We ran GGA-PBE on CdZn2Se3 (Imm2) and found that its formation energy per atom is -0.67 eV/atom. When LuScAsP (I-4m2) is calculated with GGA-PBE, the formation energy per atom is -1.46 eV/atom.